formula  system  method  remark  result
Cl atom transfer from adsorbed AlBrCl3 to the Al-terminated Al3Ta(110) surface, leaving AlBrCl2*  -  optB88-vdW//rev-vdW-DF2  this method puts whole depositions too far uphill  surface reaction energy ΔE, each adsorbate in its own cell -0.21 eV
non-crystalline SiCN hydrogenated to 21 at.% H (cell formula Si46N32C26H28)  reaction Si-N + H2O → Si-OH + H-N of one molecule with one Si-N bond, site-averaged over 3 representative bonds  PBE0-D3(BJ) on r2SCAN+rVV10 geometries  the same calculation in r2SCAN+rVV10 missed its lab check on reaction energies; the glass is a bond-switching model; this glass's gap and easiest reactions may be those of defects; many such bonds gave no path; at some sites the attacked bond doesn't fully break  energy change on reaction, starting from the free gas and the gas-free glass (negative when favoured) 0.89 eV
clean (0001) facet of Ru  reaction AlCl3 → AlCl2* + Cl* at a full inhibitor layer of (dimethylamino)trimethylsilane (bound by SiMe3(NMe2) → SiC5H14N* + ½ H2; 1.9 per nm²), less one molecule per cell,, 1.57 nm² periodic slab model  rev-vdW-DF2//r2SCAN+rVV10  not checked against measurements  reaction energy before product desorption, relative to the separated reactants -2.83 eV
surface reaction OH(ads) → H(ads) + O(ads) on Cu(111)  -  rev-vdW-DF2  not checked against measurements  surface reaction energy ΔE, each adsorbate in its own cell 0.57 eV
CCHCHCHCCHCHC(ads) → CHCHCHC(ads) + CCHCHC(ads) on I-covered Rh(111), initial I coverage 3.0 atoms nm⁻²  periodic surface cell of 1.01 square nanometres  RPBE//rev-vdW-DF2  not checked against measurements  surface reaction energy ΔE, each adsorbate in its own cell -0.38 eV
amorphous phase of InGaZnO4  reaction Ga-O + H2 → Ga-H + H-O of one molecule with one Ga-O bond, one scissile bond of 1.84 Å chosen for a low-energy product, 4 O around the attacked Ga, 2 Ga and 1 Zn around the leaving O at 89° and 96° to the scissile bond  PBE0-D3(BJ) on r2SCAN+rVV10 geometries  the same calculation in r2SCAN+rVV10 missed its lab check on reaction energies; a learned potential made the glass; other bonds change too; the search is unsure in glasses with a metal; reducing the cations instead may be far more favourable  energy change on reaction, starting from the free gas and the gas-free glass (negative when favoured) -0.27 eV
RhCl(PF3)(ads) → RhCl(ads) + PF3(ads) on RhSi(011) with Si termination, MnP structure type, axes b < a < c  -  r2SCAN+rVV10//rev-vdW-DF2  this method puts whole depositions too far uphill  surface reaction energy ΔE, each adsorbate in its own cell 0.57 eV
clean (110) facet of Mo  reaction SiH3(NiPr2) → C6H16NSi* + H* (by C-H scission; SiH3(NiPr2) = (diisopropylamino)silane), 1.12 nm² periodic slab model  r2SCAN+rVV10  not checked against measurements  reaction energy before product desorption, relative to the separated reactants -3.34 eV
COOH* dissociation into CO* and OH* on the Al/Sc-terminated Al3Sc(111) surface  -  RPBE//rev-vdW-DF2  not checked against measurements  surface reaction energy ΔE, each adsorbate in its own cell -1.15 eV
SiC* → C* + Si* on Ir(211)  -  rev-vdW-DF2  not checked against measurements  surface reaction energy ΔE, each adsorbate in its own cell -0.86 eV
H2O* + Cl* → HCl* + OH* on IrAl(110) (Al/Ir termination)  -  rev-vdW-DF2  not checked against measurements  surface reaction energy ΔE, each adsorbate in its own cell 0.77 eV
reaction HF* → F* + H* on Mo/Si-terminated tetragonal MoSi2(110)  -  RPBE//rev-vdW-DF2  not checked against measurements  surface reaction energy ΔE, each adsorbate in its own cell -0.81 eV
otherwise Cl-saturated Si(001)(2×1)  reaction Cl* + H* → HCl(g) (recombinative desorption) at the two atoms of one dimer (Ge-Cl and Ge-H), 2.36 nm² simulation cell  ωB97M-V//r2SCAN+rVV10  not checked against measurements  reaction energy to the separated products 2.17 eV; ΔE_rxn (adsorbed products, before desorption) 1.65 eV; energy cost of desorbing the gaseous product from the surface 0.52 eV
phosphosilicate glass with one P to eight Si (modelled as Si32P4O74)  reaction P-O + H2 → P-H + H-O of one molecule with one P-O bond, at one 1.55 Å bond picked for a low transition state, with the attacked P bonded to 4 O, and the leaving O to 1 P and 1 Si at an angle of 147° to the bond  r2SCAN on r2SCAN+rVV10 geometries  the same calculation in r2SCAN+rVV10 missed its lab check on reaction energies; the glass is a bond-switching model  energy change on reaction, starting from the free gas and the gas-free glass (negative when favoured) 0.75 eV
hydrogen transfer from adsorbed SiH3I to the Si-terminated TiSi(210) surface (b < c < a setting) to form adsorbed SiH2I  -  r2SCAN+rVV10//rev-vdW-DF2  not checked against measurements  surface reaction energy ΔE, each adsorbate in its own cell 0.08 eV
clean Si0.75Ge0.25(001)-(2×1) at the in-plane lattice constant of Si (−1.0% strain)  reaction PH3(g) → PH2* + H* (dissociative adsorption) at the two atoms of one dimer (bare Ge and bare Ge), 2.36 nm² simulation cell  RPBE//r2SCAN+rVV10  not checked against measurements; one random arrangement of the alloy  reaction energy relative to the separated reactants -0.88 eV
Al(acac)I* dissociation to AlI* and acac* on Al/Ni-terminated NiAl(110)  acac: acetylacetonate  optB88-vdW//rev-vdW-DF2  this method puts whole depositions too far uphill  surface reaction energy ΔE, each adsorbate in its own cell 1.07 eV
reaction of Co(tmeda)Cl2* with AlH(CH3)2* to form Co(tmeda)Cl* and AlH(CH3)2Cl* on Al/Co-terminated CoAl(110)  tmeda: tetramethylethylenediamine  RPBE//rev-vdW-DF2  this method puts whole depositions too far uphill; may include the slab's own magnetism  surface reaction energy ΔE, each adsorbate in its own cell -0.34 eV
Si(111)-H surface  reaction H* + H* → H2(g) (recombinative desorption) at two neighbouring top atoms (Si-H and Si-H), 1.15 nm² simulation cell  rev-vdW-DF2//r2SCAN+rVV10  not checked against measurements  reaction energy to the separated products 2.28 eV; ΔE_rxn (adsorbed products, before desorption) 2.22 eV; energy cost of desorbing the gaseous product from the surface 0.06 eV
cleavage of adsorbed cyclo[CH(SiCl)CHCHCHCH] into adsorbed cyclopentadienyl and adsorbed SiCl on the mixed Co/Si-terminated CoSi2(110) surface  -  r2SCAN+rVV10//rev-vdW-DF2  not checked against measurements  surface reaction energy ΔE, each adsorbate in its own cell -0.48 eV
clean (110) facet of W  reaction RuO4 → RuO3* + O*, 1.13 nm² periodic slab model  r2SCAN+rVV10  not checked against measurements; other bonds change too  reaction energy before product desorption, relative to the separated reactants -10.44 eV
amorphous HfO2 with 6.7 OH per nm²  reaction CH3O3S* + H2O → MeSO3H + OH* at a full inhibitor layer of methanesulfonic acid (bound by MeSO3H + OH* → CH3SO3* + H2O; 4.2 per nm²), 1.19 nm² cell  HSE06-D3(BJ)//r2SCAN+rVV10  r2SCAN+rVV10 missed its lab check on layers' densities and losses; one patch of a glass that a learned potential made  reaction energy to the fully separated products, referenced to the separated reactants 0.96 eV
α-cristobalite SiO2(101) surface with 4.9 single silanols/nm²  etch step (*O)2SnF2 + HF(g) + H2O(g) → (*O)SnF3···*OH + H2O(g) (HF adding across the Sn-O back bond, with H2O as the proton's relay; once the site has reacted with 1 HF; Sn in place of the reacting Si atom; the site also has a dative bond to *OH), lateral cell size: 1.63 nm²  RPBE//r2SCAN+rVV10  not checked against measurements; the product is barely a minimum  energy change on forming the adsorbed products from the separated reactants -0.30 eV; energy required to desorb the volatile reaction product -0.15 eV
the reaction CH2C* → CHC* + H* on Al-terminated γ-TiAl(110)  -  RPBE//rev-vdW-DF2  not checked against measurements  surface reaction energy ΔE, each adsorbate in its own cell -0.30 eV
SiH3SiH2SiH2* dissociation to SiH2SiH2* + SiH3* on NiSi2(111)-Si  -  RPBE//rev-vdW-DF2  not checked against measurements  surface reaction energy ΔE, each adsorbate in its own cell -0.76 eV
amorphous La2O3  reaction La-O + HF → La-F + H-O of one molecule with one La-O bond, at one 2.36 Å bond picked for a low transition state, with the attacked La bonded to 6 O, and the leaving O to 3 La at angles of 106° and 106° to the bond  r2SCAN on r2SCAN+rVV10 geometries  the same calculation in r2SCAN+rVV10 missed its lab check on reaction energies; a learned potential made the glass; other bonds change too; the search is unsure in glasses with a metal; the molecule falls apart with no barrier; the attacked bond doesn't fully break  energy change on reaction, starting from the free gas and the gas-free glass (negative when favoured) -2.42 eV
SiI2OC(CH3)(CHC(CH3)(O))* → SiIOC(CH3)(CHC(CH3)(O))* + I* on the Si-terminated IrSi(011) surface (b < a < c)  -  optB88-vdW//rev-vdW-DF2  not checked against measurements  surface reaction energy ΔE, each adsorbate in its own cell -0.61 eV
transfer of one nitrogen atom from adsorbed CH3C(CH2)(CH3)N to the Mo/N-terminated β-Mo2N(001) surface to leave adsorbed CH3C(CH2)CH3  -  r2SCAN+rVV10//rev-vdW-DF2  not checked against measurements  surface reaction energy ΔE, each adsorbate in its own cell -0.46 eV
BBB* → B2* + B* on the Al-terminated θ-CuAl2(001) surface  -  rev-vdW-DF2  not checked against measurements  surface reaction energy ΔE, each adsorbate in its own cell 0.21 eV
elementary step CH3O* → CH3* + O* at the Co/Si-terminated (100) surface of CoSi  -  r2SCAN+rVV10//rev-vdW-DF2  not checked against measurements; the energy of spin polarization is rev-vdW-DF2's; the slab's lower magnetic state isn't used  surface reaction energy ΔE, each adsorbate in its own cell -0.50 eV
H atom transfer from adsorbed CH2C to the Si-terminated Mo3Si(110) surface, leaving CHC*  -  RPBE//rev-vdW-DF2  not checked against measurements  surface reaction energy ΔE, each adsorbate in its own cell 0.81 eV
amorphous TiO2 surface with an OH density of 4.1 nm⁻²  reaction O-H* + Hf(NMe2)4 → O-Hf(NMe2)3* + HNMe2 (Hf(NMe2)4 = tetrakis(dimethylamido)hafnium) at a full inhibitor layer of bis(dimethylamino)dimethylsilane (bound by SiMe2(NMe2)2 + H* → SiC4H12N* + C2H7N; 2.0 per nm²), less one molecule per cell,, 1.46 nm² periodic slab model  HSE06-D3(BJ)//r2SCAN+rVV10  not checked against measurements; one patch of a glass that a learned potential made  reaction energy before product desorption, relative to the separated reactants -2.09 eV; reaction energy to the fully separated products, referenced to the separated reactants -1.57 eV